Simulation summary

With MACE-MPA-0 (machine-learned potential), we obtain for Y2Te3 in Fddd a volume per atom of 36.1 Å3/atom.

With MACE-MPA-0 (machine-learned potential), we obtain for MgZnCdS3 in P1 a bulk modulus of 59 GPa.

With GFN1-xTB (tight binding), we obtain for NbW6 in R-3m a volume per atom of 16.7 Å3/atom.

Calculations on YRuIrGa2 in I-4m2 with HSE06 hybrid DFT (remark: without LO-TO splitting) yield a highest Γ-point phonon frequency of 282 1/cm.

Calculations on Sc6O in P-31m (at 1 GPa) with GGA-PBEsol yield a near-Fermi-level density of states (DOS, window half-width ≈ 0.2 eV) of 1.457 states/eV per atom.

With rSCAN, we obtain for BaRhAl6 in P4/mmm a volume per atom of 20.5 Å3/atom.

With GGA-PBEsol, we obtain for BaCuSn in P-6m2 a softest optical mode frequency at q = 0 (negative if unstable) of 75.63 1/cm, a phonon resistivity ρph perpendicular to c at T = 300 K of 28.45 μΩ cm, a ρph(300 K) along c of 252.3 μΩ cm, a λe-ph of 0.563 and a conduction-electron mean free path at 300 K of 4.895 nm.

With HSE06 hybrid DFT, we obtain for Ba2ScAuO6 in Fm-3m a bulk modulus of 153 GPa.

Calculations on SiSe2 in I-42d with HSE06@PBE yield a calculated minimum direct band gap of 3.238 eV.

With GGA-PBEsol, we obtain for PdSnSb2 in Cmmm a near-Fermi-level density of states (DOS, window half-width ≈ 0.2 eV) of 0.540 states/eV per atom and a ⟨vF⟩ of 7.968 10⁵ m/s.

With r2SCAN meta-GGA, we obtain for Ba2Mg2SeS3 in Pmm2 (+2% uniaxial strain along [001]) a volume per atom of 26.6 Å3/atom.

Calculations on Y3GaO in Pm-3m with DFT-LDA yield a calculated E_gap of 0.00 eV.

Calculations on InMnGaF6 in P312 ((0001) biaxial strain, ε = +3%) with r2SCAN+rVV10 yield a magnetic moment of 0.56 μ_B/atom.

With PET-OMat-S (machine-learned potential), we obtain for FeIn in Cmmm a volume per atom of 18.4 Å3/atom.

With GGA-PBEsol, we obtain for Mg4TaVAs6 in Cm an electron effective mass m* of 0.84 mₑ.

With HSE06 hybrid DFT, we obtain for NaICl2 in C2/c (remark: without LO-TO splitting) a highest Γ-point phonon frequency of 271 1/cm.